ordered KCd$_{0.5}$Zn$_{0.5}$Cl$_3$ in R$\bar{3}$
functional: r²SCAN+rVV10
average Bader volume of K: 21.5 Å3
average Bader volume of Cd: 15.4 Å3
average Bader volume of Zn: 10.2 Å3
average Bader volume of Cl: 29.6 Å3

Ba$_3$ZnGa$_2$ in Cmmm
functional: r²SCAN
average Bader volume of Ba: 30.4 Å3
average Bader volume of Zn: 35.5 Å3
average Bader volume of Ga: 38.3 Å3

C$_7$H$_7$Cl$_2$CuN$_7$ in P$\bar{1}$
functional: r²SCAN+rVV10
average Bader volume of Cu: 10.5 Å3
average Bader volume of C: 9.5 Å3
average Bader volume of N: 13.2 Å3
average Bader volume of H: 5.8 Å3
average Bader volume of Cl: 33.3 Å3

La$_5$PtAu$_2$ in Pbam
functional: r²SCAN
average Bader volume of La: 25.9 Å3
average Bader volume of Pt: 35.3 Å3
average Bader volume of Au: 36.8 Å3

Hf$_3$CTe in Cmcm
functional: r²SCAN
average Bader volume of Hf: 15.6 Å3
average Bader volume of C: 14.6 Å3
average Bader volume of Te: 29.1 Å3

LaHg$_2$Cd in Fm$\bar{3}$m
functional: r²SCAN
average Bader volume of La: 22.3 Å3
average Bader volume of Hg: 27.9 Å3
average Bader volume of Cd: 22.9 Å3

HfZr$_2$NbN$_4$ in P2/m
functional: r²SCAN
average Bader volume of Hf: 10.7 Å3
average Bader volume of Zr: 11.2 Å3
average Bader volume of Nb: 12.1 Å3
average Bader volume of N: 11.9 Å3

Ni4PdAlAs in P4/mmm
functional: r²SCAN
average Bader volume of Ni: 12.4 Å3
average Bader volume of Pd: 17.5 Å3
average Bader volume of Al: 6.0 Å3
average Bader volume of As: 14.7 Å3

Ca2BiFeO6 in C2/m
functional: r²SCAN+U
average Bader volume of Ca: 12.1 Å3
average Bader volume of Bi: 12.2 Å3
average Bader volume of Fe: 7.4 Å3
average Bader volume of O: 13.5 Å3

Ba$_8$Ca$_2$Mg in C2/m
functional: r²SCAN
average Bader volume of Ba: 52.7 Å3
average Bader volume of Ca: 71.0 Å3
average Bader volume of Mg: 66.2 Å3

La2RuIn in Cmcm
functional: r²SCAN
average Bader volume of La: 25.7 Å3
average Bader volume of Ru: 29.3 Å3
average Bader volume of In: 34.6 Å3

ZnGaAlTe$_2$Se$_2$ in C2
functional: r²SCAN+rVV10
average Bader volume of Zn: 15.9 Å3
average Bader volume of Ga: 16.1 Å3
average Bader volume of Al: 7.4 Å3
average Bader volume of Te: 40.6 Å3
average Bader volume of Se: 34.5 Å3

titanium(IV) selenide in R$\bar{3}$m
functional: r²SCAN+rVV10
average Bader volume of Ti: 9.5 Å3
average Bader volume of Se: 29.3 Å3

Ba$_2$MgPt in R3m
functional: r²SCAN+rVV10
average Bader volume of Ba: 47.3 Å3
average Bader volume of Mg: 14.4 Å3
average Bader volume of Pt: 47.2 Å3

Ti5NbO12 in C2/m
functional: r²SCAN+U
average Bader volume of Ti: 7.0 Å3
average Bader volume of Nb: 9.0 Å3
average Bader volume of O: 12.4 Å3

Ba$_2$ScInS$_5$ in Cmc2$_1$
functional: r²SCAN+rVV10
average Bader volume of Ba: 25.6 Å3
average Bader volume of Sc: 10.7 Å3
average Bader volume of In: 17.9 Å3
average Bader volume of S: 30.0 Å3

Ta$_2$FeB$_2$ in Cmmm
functional: r²SCAN
average Bader volume of Ta: 12.8 Å3
average Bader volume of Fe: 13.0 Å3
average Bader volume of B: 9.0 Å3

CaRu$_2$ in Cmcm
functional: r²SCAN
average Bader volume of Ca: 12.3 Å3
average Bader volume of Ru: 20.3 Å3

AgTi$_3$S$_6$ in P$\bar{3}$1c
functional: r²SCAN
average Bader volume of Ag: 18.1 Å3
average Bader volume of Ti: 8.9 Å3
average Bader volume of S: 25.2 Å3

Y$_4$MgRu$_3$ in P4/mmm
functional: r²SCAN
average Bader volume of Y: 15.9 Å3
average Bader volume of Mg: 11.5 Å3
average Bader volume of Ru: 30.9 Å3

LaY$_2$ZrN$_4$ in P2/m
functional: r²SCAN
average Bader volume of La: 17.9 Å3
average Bader volume of Y: 13.4 Å3
average Bader volume of Zr: 12.3 Å3
average Bader volume of N: 15.3 Å3

A15 Mo3Ga in Pm-3n
functional: r²SCAN
average Bader volume of Mo: 15.5 Å3
average Bader volume of Ga: 13.6 Å3

Ag$_7$Zn$_5$Sn in Imm2
functional: r²SCAN
average Bader volume of Ag: 18.2 Å3
average Bader volume of Zn: 13.6 Å3
average Bader volume of Sn: 24.6 Å3

Y$_3$FeAl$_3$Sn$_2$ in P$\bar{6}$2m
functional: r²SCAN
average Bader volume of Y: 16.6 Å3
average Bader volume of Fe: 23.5 Å3
average Bader volume of Al: 17.0 Å3
average Bader volume of Sn: 35.7 Å3

KCaBiCl$_6$ in P$\bar{3}$1c
functional: r²SCAN+rVV10
average Bader volume of K: 21.8 Å3
average Bader volume of Ca: 13.1 Å3
average Bader volume of Bi: 20.3 Å3
average Bader volume of Cl: 36.4 Å3

Sn4SbAs5 in I4/mmm
functional: r²SCAN
average Bader volume of Sn: 22.0 Å3
average Bader volume of Sb: 24.3 Å3
average Bader volume of As: 25.4 Å3

NiRhP6 in C2/m
functional: r²SCAN
average Bader volume of Ni: 11.0 Å3
average Bader volume of Rh: 15.6 Å3
average Bader volume of P: 16.2 Å3

Hf4C2Bi in R-3m
functional: r²SCAN
average Bader volume of Hf: 16.0 Å3
average Bader volume of C: 14.6 Å3
average Bader volume of Bi: 29.1 Å3

Sr$_2$NiZn$_4$Ga$_3$ in P$\bar{4}$m2
functional: r²SCAN
average Bader volume of Sr: 18.8 Å3
average Bader volume of Ni: 18.1 Å3
average Bader volume of Zn: 18.6 Å3
average Bader volume of Ga: 21.7 Å3

CaYGa$_3$ in Cmcm
functional: r²SCAN
average Bader volume of Ca: 15.7 Å3
average Bader volume of Y: 17.4 Å3
average Bader volume of Ga: 27.1 Å3

Ti$_2$InS in R3m
functional: r²SCAN
average Bader volume of Ti: 11.9 Å3
average Bader volume of In: 27.3 Å3
average Bader volume of S: 19.5 Å3

Cs$_2$LiLa(BO$_3$)$_2$ in Pbcm
functional: r²SCAN
average Bader volume of Cs: 32.5 Å3
average Bader volume of Li: 3.0 Å3
average Bader volume of La: 18.8 Å3
average Bader volume of B: 1.6 Å3
average Bader volume of O: 16.9 Å3